DFT results

## Rb3MnO4 (I-42m), on the lattice of K3MnO4
TM results
largest on-site spin moment: 1.562 μ_B

## Cr-Mn-Co compound CrMn₂Co (Fm-3m)
DFT (PBEsol) results
remark: doubtful
magnetic moment: 1.20 μB per atom

## titanium hafnium oxide Ti₃HfO (Pm-3m)
DFT (PBEsol) results
formation enthalpy: -1.14 eV per atom

## MgSnSb₂O₈ (C2/m)
r2SCAN-L results
atomic volume: 13.5 Å3/atom

## PuOs2Ge2 (I4/mmm)
DFT (PBEsol) results
mean density of states in a window of roughly ±0.2 eV centred on E_F: 1.982 states/eV per atom
spin polarization near E_F: 72.11 %
largest on-site spin moment: 4.927 μ_B

## V-Cu compound VCu₃ (P6₃/mmc)
DFT (PBEsol) results
remark: not the ground state
atomic volume: 12.0 Å3/atom

## barium indium oxide Ba₃In₂O₆ (I4/mmm), +0.75% uniaxial strain parallel to [100]
DFT (r2SCAN) results
electron effective mass: 0.35 m_e

## CoNi₃SiGe (P-6m2)
hybrid DFT (HSE06) results
remark: doubtful: it includes the strain energy of another functional's geometry
formation enthalpy: -0.25 eV per atom

## sodium iron aluminum hydride NaFeAlH₆ (P312), -1.5% (0001) biaxial strain
GLLB-SC results
calculated energy band gap: 3.01 eV

## Hf-Zn-In compound Hf₄ZnIn₃ (I4/mmm)
PET-OMat-S (machine-learned potential) results
isotropic shear modulus μ (Hill approximation): 45.85 GPa
polycrystalline Young's modulus (Hill): 119.2 GPa
elastic constant C11: 139.4 GPa
elastic constant C12: 83.42 GPa
elastic constant C13: 75.78 GPa
elastic constant C33: 146.0 GPa

## strontium zirconium nickel antimonide Sr₂ZrNi₃Sb₄ (P-4m2)
hybrid DFT (HSE06) results
formation enthalpy: -0.66 eV per atom

## Ti-Hf-In compound TiHfIn (P4/nmm)
MACE-MPA-0 (machine-learned potential) results
frequency of the lowest Γ-point optical mode (negative values denote imaginary frequencies): 70.55 cm⁻¹

## tantalum phosphide (I4₁md)
DFT (r2SCAN) results
power reflection coefficient at 589 nm: 47.41 %
RI at 589 nm: 4.088
RI at 193 nm: 2.592
Im(ñ) at 193 nm: 2.552

## α-SnO (P4/nmm), -1.2% uniaxial strain along [110]
DFT (LDA) results
calculated energy band gap: 0.00 eV
experiment: unstrained SnO (P4/nmm): band gap = 0.7 eV (indirect, optical absorption)

## MgZn₃STe₃ (Amm2), -2% uniaxial strain parallel to [100]
DFT (r2SCAN) results
atomic volume: 27.1 Å3/atom

## In₄AlSb₄As (I-4m2)
DFT (PBEsol) results
formation enthalpy: -0.09 eV per atom